| compound | symmetry | system | theory | remark | magnetic moment per atom [Bohr magnetons per atom] |
|---|---|---|---|---|---|
| MnCo | Pm-3m | - | WC | - | 2.0 |
| Mn-Pb compound Mn3Pb | #221 | - | LDA | not the ground state | 1.4 |
| Mn5Si2Al | #139 | using the Mn5Ga2Al cell parameters | v2-sregTM | - | 1.0 |
| Ir-Co-Pd-Ga compound IrCo2PdGa4 | #12 | R-3m-type ordering | r2SCAN | - | 0.3 |
| MoCo3 | R-3m | - | PBEsol | - | 0.1 |
| W3VSe7Te | #156 | - | PBEsol+SOC | - | 0.1 |
| V-Mn-Pd compound VMnPd6 | #123 | - | PBEsol+SOC | - | 0.6 |
| Co-V compound CoV | #221 | uniaxial strain ∥ [110]: +1%, transverse dimensions constant | OFR2 | - | 1.0 |
| Fe-Co-Ni compound Fe2Co2Ni5 | #12 | - | BEEF-vdW | - | 1.3 |
| Fe2AsBr | #160 | - | SCAN | not the ground state | 1.3 |
| Co-Ag-Al compound Co6AgAl2 | #69 | - | PBEsol | - | 0.8 |
| TiW2S2Se2Te2 | #156 | - | rev-vdW-DF2 | - | 0.0 |
| Cr-Co compound Cr8Co | #139 | uniaxially strained by -1.2% along [100] | PBEsol | - | 0.3 |
| cesium uranium zirconium telluride CsUZrTe5 | #51 | +0.75% [001]/[010] shear strain | HSE06 | doubtful | 0.2 |
| W2FePt9 | P4/mmm | - | PBEsol | - | 0.2 |
| yttrium cobalt antimonide YCo2Sb2 | #139 | - | r2SCAN | - | 0.4 |
| Mn2Fe3Pt3 | R3m | - | r2SCAN | - | 0.0 |
| iron indium tin antimonide Fe6In2SnSb | #187 | using the Pd6In2SnSb cell parameters | r2SCAN | - | 1.6 |
| Fe-Co-Cu compound Fe2Co9Cu | #123 | - | r2SCAN | - | 1.8 |
| iron ruthenium gold oxide FeRuAu2O8 | #82 | - | HSE06 | - | 0.1 |
| Fe-Pt-Co compound FePtCo14 | #38 | - | HSE06 | - | 1.9 |
| Eu3HgSTe3 | R3m | +3% biaxial strain in the (11-20) plane | r2SCAN | - | 2.6 |
| iron germanide FeGe2 | #123 | AFM stacking of FM (100) layers | PBEsol | - | 0.0 |
| Co-Ti-Cu compound Co2TiCu2 | #166 | - | PBEsol | - | 0.1 |
| manganese iron germanide MnFeGe2 | #123 | using the MnFeSi2 cell parameters | OFR2 | - | 0.1 |
| Mn2SnSeS2 | #12 | using the SnPt2SeS2 cell parameters | HISS | - | 1.3 |
| NbCo4Pt | F-43m | +3% biaxial strain in the (001) plane, other dimensions held | GAM | - | 1.1 |
| Mg-Pt-Ir compound Mg2Pt9Ir | #123 | - | LDA | doubtful | 0.0 |
| CrV2S4Se2 | #156 | (0001)-plane biaxial strain: +1.5% | rev-vdW-DF2 | - | 0.2 |
| CuSr2N2O8 | #12 | - | LDA | - | 0.0 |
| vanadium molybdenum sulfide VMo2S4 | #12 | uniaxially strained by +1.2% along [001] | PBEsol | - | 0.2 |
| sodium actinium iron oxide NaAc2FeO6 | #225 | - | BEEF-vdW | not the ground state | 0.3 |